Calculations on Pd5Pt(100) in C2/m, No. 12 (6.7 Å film) with DFT (r2SCAN) yield a density of states within about 0.2 eV of the Fermi level of 2.174 states/eV per atom.